Calculated properties

Crystal	Space group	Theory	Result
Ni4DySi	No. 65	r2SCAN	crystal density 8.91 g/cc; E_hull (compound itself excluded from the hull) -59 meV atom⁻¹; electronic DOS g(EF) 0.58 per eV per atom
MoW2ZrScC5	No. 6	LDA	crystal density 10.27 g/cc; E_hull (compound itself excluded from the hull) 15 meV atom⁻¹; electronic DOS g(EF) 0.41 per eV per atom
Ca8Ba2Cs3Ge4As2	No. 139	r2SCAN+rVV10	crystal density 3.48 g/cc; E_hull (compound itself excluded from the hull) 38 meV atom⁻¹; energy of cohesion 3.23 eV atom⁻¹; electronic DOS g(EF) 0.06 per eV per atom
Nb2CSe2	No. 186	r2SCAN+rVV10	crystal density 6.82 g/cc; E_hull (compound itself excluded from the hull) -47 meV atom⁻¹; energy of cohesion 6.26 eV atom⁻¹; electronic DOS g(EF) 0.03 per eV per atom
RuMg4O5	No. 12	r2SCAN	crystal density 4.87 g/cc; E_hull (compound itself excluded from the hull) 157 meV atom⁻¹; energy of cohesion 5.13 eV atom⁻¹
KCr2Te4	P21/m	r2SCAN+rVV10	crystal density 4.93 g/cc; E_hull (compound itself excluded from the hull) -5 meV atom⁻¹; energy of cohesion 3.27 eV atom⁻¹; electronic DOS g(EF) 0.22 per eV per atom
Ti7Hf	No. 187	r2SCAN	crystal density 5.94 g/cc; E_hull (compound itself excluded from the hull) 40 meV atom⁻¹; energy of cohesion 4.86 eV atom⁻¹; electronic DOS g(EF) 0.82 per eV per atom
Nb3TiCu3O11	No. 167	r2SCAN	crystal density 5.60 g/cc; energy of cohesion 6.04 eV atom⁻¹